Calculated properties

| crystal | case | method | remark | result |
|---|---|---|---|---|
| SiHCl₂* -> SiHCl* + Cl* on IrSi(011) with Si termination, in the b < a < c setting | - | rev-vdW-DF2 | - | Si-Cl bond length in the transition state (breaking bond) 2.35 Å; magnitude of the imaginary vibrational wavenumber at the saddle point, slab kept rigid 63 cm-1; transition-state net Bader charge of the adsorbate 0.16 e; ZPVE correction to the forward barrier height -0.01 eV |
| wurtzite GaN containing 33.3 at.% lutetium relative to total cations | (0001) film at +3% biaxial strain, one quasi-random Ga32Lu16N48 cell, single domain | DFT-LDA | not checked against measurements | C11 240 GPa; C12 117 GPa; C13 114 GPa; C33 188 GPa; C44 83 GPa |
| In-Ga-Zn oxide (amorphous, 1:1:4 metal atomic ratio) | Ga atom (with a share of the trapped electrons; neighbours O at 2.01, 2.03 and 2.05 Å; nearest metal Zn at 2.62 Å; 1.45 Å from the defect) at an O vacancy (charge 0; the missing O was bonded to 1 In, 1 Ga and 1 Zn; nearest metals Ga at 1.4 Å, Zn at 1.5 Å, In at 2.8 Å, Ga at 3.3 Å and Zn at 3.5 Å) | HSE06 ΔSCF on r2SCAN geometries | not checked against measurements; a learned potential made the glass | Ga 2p binding energy relative to the average for gallium in the defect-free film -0.47 eV |
| gaseous B(tBu)Cl2 | name: (tert-butyl)dichloroborane | B2GP-PLYP-D3(BJ)//ωB97X-D3(BJ) | - | VIE 10.53 eV; adiabatic ionisation potential (AIP) 9.62 eV |
| 0.463 at.% Sb-substituted Si (Fd-3m, impurity density 2.3×10²⁰ cm⁻³) | periodic array of neutral dopants, at the undoped r2SCAN lattice, no spin-orbit coupling | r²SCAN | not checked against measurements | electron Fermi energy referenced to the conduction band edge 0.119 eV |
| gaseous InH2Br | name: bromodihydridoindium | ωB97M-V//ωB97X-D3(BJ) | not checked against measurements | VIE 10.14 eV; adiabatic ionisation potential (AIP) 9.69 eV; VEA 0.43 eV; adiabatic electron affinity (AEA) 1.10 eV; vertical electron detachment energy of the anion 1.99 eV |
| gas-phase dissociation ZnMe(NEtMe) → Zn(NEtMe) + CH3 | - | CCSD(T)//ωB97X-D3(BJ) | not checked against measurements | bond dissociation energy at 0 K 3.34 eV |
| gas-phase dissociation SiF2(NEt2) → SiF2 + NEt2 | - | CCSD(T)//ωB97X-D3(BJ) | not checked against measurements | bond dissociation energy at 0 K 2.03 eV |
| a-Al₂O₃/SnO(001) | O atom (bonded to 3 Al at 1.84 to 1.88 Å; 6.1 Å into the amorphous Al2O3 from the interface) in a stack | PBEsol ΔSCF on HSE06+D3(BJ) geometries | atoms' shifts narrowly missed their lab check; one small model of the interface; includes this model's interface dipole | core-level shift (CLS) of O 1s from its mean binding energy at interior sites of the SnO 1.02 eV; initial-state contribution to the O 1s core-level shift relative to the mean line inside the SnO -0.74 eV; O 1s binding-energy shift due to final-state effects (reference: average line inside the SnO) 1.76 eV |
| Cl on O's site in amorphous InGaZnO4 (cooled at 3 K/ps) | mean over sites | HSE | a learned potential made the glass; not checked against measurements; some of its traps are shallow in r2SCAN, and may ionise in a larger cell | (+/-) CTL below the CBM -0.79 eV |
| gas-phase dissociation AgCl(CO)⁻ → Ag(CO)⁻ (as loosely held pieces) + Cl | - | ωB97M-V//ωB97X-D3(BJ) | not checked against measurements | reaction energy for dissociation at 0 K 4.03 eV |
| amorphous In-Ga-Zn oxide (In:Ga:Zn = 10:1:1) | In atom (bonded to 6 O; 3.31 Å from the defect) at an O vacancy holding two H (charge 0; as two H on metals; the missing O was bonded to 4 In; nearest metals In at 2.1 Å, In at 2.2 Å, In at 2.3 Å, In at 2.3 Å and In at 3.4 Å) | r²SCAN | such values missed their lab check, which had only other elements; a learned potential made the glass; the sign means little, as η is near 1 | C_Q (e²qQ/h) of ¹¹⁵In 130 MHz; electric field gradient asymmetry parameter 0.90 |